DFT results

When Ir impurity at the coincidence-matched Cu(111)/Ta(110) (bcc) heterointerface (area per solute 0.78 nm², surface cell ratio 14:10, relative rotation 10.2°, residual Ta strain 3.1% / -2.7%) is calculated with r²SCAN (remark: this method missed its lab check; an idealized interface, with no sites tried inside the Ta; the conductor would break within itself first), the Rice-Wang change in cleavage work per impurity atom (negative when embrittling), impurity left on the Cu side of the cleaved interface is 1.33 eV and the change in the Griffith work of interfacial separation due to the solute (solute on the Cu fracture surface) is 0.27 J m-2.